a shorted metal-ferroelectric-metal structure of Pca2_1 ZrO<sub>2</sub>(001) with Ir(111) as top and bottom electrodes (t<sub>FE</sub> = 8 cation layers, Ir (fcc) strained to the FE, abrupt interfaces, single domain, P referenced to Fm-3m fluorite) was studied in RPBE on r2SCAN+rVV10 geometries (remark: the same calculation in r2SCAN+rVV10 missed its lab check; the electrode is strained by up to 6.2%; includes any change in the interface's bonding), where its change in the electron barrier on polarization switching (pointing away from the electrode minus toward it) equals -0.01 eV. the RuO<sub>2</sub>/o-Hf<sub>0.5</sub>Zr<sub>0.5</sub>O<sub>2</sub>/RuO<sub>2</sub> stack in short circuit ((001)-oriented Pca2_1 film, O-terminated (100) electrodes) (8 cation planes thick, ordered alloy, rutile RuO2 strained to fit the film, abrupt single-domain model, polarization counted from cubic fluorite, with 1/2 O removed and 1/2 F added for each outermost cation at its top interface, at the bottom electrode) was studied in spin-polarized r2SCAN+rVV10 on geometries relaxed without spin (remark: the same calculation in r2SCAN+rVV10 missed its lab check; an electrode reconstructed; sensitive to spin; includes any change in the interface's bonding), where its change in the electron barrier on polarization switching (pointing away from the electrode minus toward it) equals 1.73 eV. a shorted capacitor of wurtzite Al0.67Sc0.33N (0001) between Pt(111) electrodes (8 cation planes thick, ordered alloy with zigzag chains of the rarer cation, fcc Pt strained to fit the film, abrupt single-domain model, with W in place of the metal of the electrode's first plane at its top interface, at the top electrode) was studied in LDA on r2SCAN+rVV10 geometries (remark: the same calculation in r2SCAN+rVV10 missed its lab check; an electrode reconstructed; includes any change in the interface's bonding), where its change in the electron barrier on polarization switching (pointing away from the electrode minus toward it) equals -0.74 eV. a polar orthorhombic Hf<sub>0.5</sub>Zr<sub>0.5</sub>O<sub>2</sub>(111) thin film (space group Pca2_1) with platinum (111) top and bottom electrodes shorted together (6 cation planes thick, ordered alloy, fcc Pt strained to fit the film, abrupt single-domain model, polarization counted from cubic fluorite, with 1/2 H added for each outermost cation at its top interface, at the bottom electrode) was studied in RPBE on r2SCAN+rVV10 geometries (remark: the same calculation in r2SCAN+rVV10 missed its lab check; an electrode reconstructed; includes any change in the interface's bonding), where its change in the electron barrier on polarization switching (pointing away from the electrode minus toward it) equals 0.05 eV. a shorted capacitor of wurtzite Al0.67Sc0.33N (0001) between Mo(110) electrodes (8 cation planes thick, ordered alloy with zigzag chains of the rarer cation, bcc Mo strained to fit the film, single domain, with Mg in place of all the outermost cations at its top interface, at the bottom electrode) was studied in PBEsol with a finer k-mesh on r2SCAN+rVV10 geometries (remark: the same calculation in r2SCAN+rVV10 missed its lab check; an interface reacted; includes any change in the interface's bonding), where its change in the electron barrier on polarization switching (pointing away from the electrode minus toward it) equals -0.46 eV. Within spin-polarized r2SCAN+rVV10 on geometries relaxed without spin, the TiN/o-HfO<sub>2</sub>/TiN stack in short circuit ((001)-oriented Pca2_1 film, Ti-terminated (111) electrodes) (8 cation planes thick, rock-salt TiN strained to fit the film, abrupt single-domain model, polarization counted from cubic fluorite, with 1/2 O added and 1/2 H added for each outermost cation at its top interface, at the top electrode) (remark: the same calculation in r2SCAN+rVV10 missed its lab check; includes any change in the interface's bonding) is found to have a change in the electron barrier on polarization switching (pointing away from the electrode minus toward it) of -0.01 eV. Within RPBE on r2SCAN+rVV10 geometries, a shorted metal-ferroelectric-metal structure of Pca2_1 Hf<sub>0.5</sub>Zr<sub>0.5</sub>O<sub>2</sub>(001) with W(110) as top and bottom electrodes (8 cation planes thick, ordered alloy, bcc W strained to fit the film, abrupt single-domain model, polarization counted from cubic fluorite, with Ti in place of the metal of the electrode's first plane at its top interface, at the top electrode) (remark: the same calculation in r2SCAN+rVV10 missed its lab check; a band edge is near the Fermi level in r2SCAN+rVV10, so carriers may spill into the film; electrons in the film probably pin an interface's barrier; includes any change in the interface's bonding) is found to have a change in the electron barrier on polarization switching (pointing away from the electrode minus toward it) of 0.76 eV. a polar orthorhombic HfO<sub>2</sub>(111) thin film (space group Pca2_1) with nickel (111) top and bottom electrodes shorted together (t<sub>FE</sub> = 6 cation layers, Ni (fcc) strained to the FE, abrupt interfaces, single domain, P referenced to Fm-3m fluorite) was studied in RPBE on r2SCAN+rVV10 geometries (remark: the same calculation in r2SCAN+rVV10 missed its lab check; includes any change in the interface's bonding), where its change in the electron barrier on polarization switching (pointing away from the electrode minus toward it) equals -0.04 eV. Within spin-polarized r2SCAN+rVV10 on geometries relaxed without spin, a NiAl(001)/PbZr<sub>0.5</sub>Ti<sub>0.5</sub>O<sub>3</sub>(001)/NiAl(001) capacitor (P4mm film, Ni-terminated electrodes) under short-circuit boundary conditions (16 cation planes thick, ending in (Zr,Ti)O2 below and PbO above, ordered alloy, CsCl-type NiAl strained to fit the film, abrupt single-domain model, at the bottom electrode) (remark: the same calculation in r2SCAN+rVV10 missed its lab check; carriers spilled into the film in r2SCAN+rVV10, so barriers and fields reflect a pinned band edge, not the interface; includes any change in the interface's bonding) is found to have a change in the electron barrier on polarization switching (pointing away from the electrode minus toward it) of 1.52 eV. Within RPBE on r2SCAN+rVV10 geometries, a shorted capacitor of wurtzite Al0.86Sc0.14N (0001) between Al(111) electrodes (8 cation planes thick, ordered alloy with zigzag chains of the rarer cation, fcc Al strained to fit the film, abrupt single-domain model) (remark: the same calculation in r2SCAN+rVV10 missed its lab check; an electrode reconstructed; includes any change in the interface's bonding) is found to have a change in the electron barrier on polarization switching (pointing away from the electrode minus toward it) of -0.23 eV. a shorted metal-ferroelectric-metal structure of Pca2_1 Hf<sub>0.5</sub>Zr<sub>0.5</sub>O<sub>2</sub>(001) with V(111) as top and bottom electrodes (single-domain cation-ordered film of 8 cation layers, sharp interfaces, bcc V electrodes strained to the film lattice, P relative to cubic fluorite) was studied in LDA on r2SCAN+rVV10 geometries (remark: the same calculation in r2SCAN+rVV10 missed its lab check; an electrode reconstructed; includes any change in the interface's bonding), where its change in the electron barrier on polarization switching (pointing away from the electrode minus toward it) equals -0.20 eV. Within RPBE on r2SCAN+rVV10 geometries, a shorted capacitor of wurtzite Al0.86B0.14N (0001) between Ta-ended TaN(111) electrodes (8 cation planes thick, ordered alloy with zigzag chains of the rarer cation, rock-salt TaN strained to fit the film, single domain) (remark: the same calculation in r2SCAN+rVV10 missed its lab check; an interface reacted; includes any change in the interface's bonding) is found to have a change in the electron barrier on polarization switching (pointing away from the electrode minus toward it) of -0.10 eV. Within PBEsol on r2SCAN+rVV10 geometries, a short-circuited VN(001)/PbZr<sub>0.5</sub>Ti<sub>0.5</sub>O<sub>3</sub>(001)/VN(001) heterostructure with PbZr<sub>0.5</sub>Ti<sub>0.5</sub>O<sub>3</sub> in the tetragonal P4mm phase (17 cation planes thick, ending in (Zr,Ti)O2, ordered alloy, rock-salt VN strained to fit the film, abrupt single-domain model) (remark: the same calculation in r2SCAN+rVV10 missed its lab check; sensitive to spin; carriers spilled into the film in r2SCAN+rVV10, so barriers and fields reflect a pinned band edge, not the interface; includes any change in the interface's bonding) is found to have a change in the electron barrier on polarization switching (pointing away from the electrode minus toward it) of 0.66 eV. Within RPBE on r2SCAN+rVV10 geometries, a polar Pca2_1 Hf<sub>0.5</sub>Zr<sub>0.5</sub>O<sub>2</sub>(001) slab between two IrAl(110) electrodes held at the same potential (film thickness 8 cation planes, chemically ordered alloy, CsCl-structured IrAl strained in-plane to match the film, atomically sharp interfaces, single-domain state, P measured from cubic fluorite) (remark: the same calculation in r2SCAN+rVV10 missed its lab check; includes any change in the interface's bonding) is found to have a change in the electron barrier on polarization switching (pointing away from the electrode minus toward it) of -0.29 eV.